First-principles data

Task: estimate the r2SCAN+U result for tetragonal CoPaO4 (P4/nbm).
Answer: electron density of states mass 13 m_e, effective density of conduction states at 300 K 1.2e+21 per cm³, distance to the next conduction band of its spin 0.61 eV, hole mass 3.2 m_e, hole density of states mass 3.0 m_e and effective density of valence states at 300 K 1.3e+20 per cm³

Q: What does r2SCAN+U give for orthorhombic FePtO4 (Cmmm)?
A: The sizes of spin moments (with spin-orbit coupling, Fe) is 3.87 μB and the sizes of spin moments (with spin-orbit coupling, O) is 0.15 μB.

Q: What does DFT (r2SCAN) give for tetragonal HfRhPtZn (I-4m2)?
A: The energy of formation is -0.94 eV per atom.

Q: What does DFT (r2SCAN) give for NaYbGeO4 (Pnma)?
A: The energy of formation is -2.52 eV per atom.

Q: What does r2SCAN+rVV10 give for cubic Fr2CuAsCl6 (Fm-3m)?
A: The energy above hull is 33 meV/atom, the density is 5.07 g/cm³ and the formation energy with spin-orbit coupling is -1.434 eV/atom.

Task: estimate the DFT (r2SCAN) result for cubic Ni6Sn2B (Fm-3m).
Answer: unscreened plasma energy of free electrons 4.97 eV, lowest plasmon 16.89 eV, plasmonic quality −ε1/ε2 at 633 nm 0.36, sunlight absorbed by an opaque piece 43 %, daylight through a 10 nm film 37 % and mean interband ε2 from 800 to 2500 nm 18

Q: What does DFT (r2SCAN) give for tetragonal FeNi2Au (I4/mmm)?
A: The permittivity at 633 nm (ε1) is -13 and the permittivity at 633 nm (ε2) is 27.

Q: What does DFT (r2SCAN) give for monoclinic Ga4Sn (C2/m)?
A: The colour CIELAB (L*) is 90, the colour CIELAB (a*) is 2, the colour CIELAB (b*) is 2 and the colour CIELAB (C*) is 2.